r2SCAN+rVV10//rev-vdW-DF2 run on reaction Sc(CH3NC(CH3)NCH2)Cp2* → ScCp2* + CH3NC(CH3)NCH2* on Sc/Si-terminated ScSi(010) (axes c < a < b) (remark: the same calculation in rev-vdW-DF2 missed its lab check; an adsorbate's ring lies on the surface, and has nearly left its metal; only an estimate, as no saddle converged) finished: activation energy from the adsorbed reactant = 1.04 eV